* IrPSb (P2$_1$2$_1$2): r2SCAN ΔE$_f$ -0.58 eV/atom
* Al$_8$IrRh$_7$ (R3m), (10$\bar{1}$0) surface: r2SCAN surface energy γ 1.89 J/m2
* RuPd3P5 (C2/c): r2SCAN+rVV10 ΔE$_f$ -0.40 eV/atom
* VMoCoAgZnSi (P1): r2SCAN ΔE$_f$ 0.09 eV/atom
* AlInN$_4$Zn$_3$ (Pc): r2SCAN cell volume per atom 12.1 Å^3/atom
* Ba$_2$Fe$_4$O$_{11}$Sm$_2$ (P4/mmm): r2SCAN (remark: 4f moments left out) largest atomic magnetic moment 3.60 μB, J$_s$ 0.00 T, energy by which FM order is favored over the best competing order -366 meV per magnetic atom
* Mn$_2$N$_3$ (Cmc2$_1$): r2SCAN cell volume per atom 13.5 Å^3/atom
* C$_2$Ca$_3$Co$_{13}$ (P6/mmm): r2SCAN mass density 6.59 g/cm3, ΔE vs. competing phases 153 meV atom⁻¹, energy of cohesion 4.51 eV/atom, N(E$_F$) 0.96 per eV per atom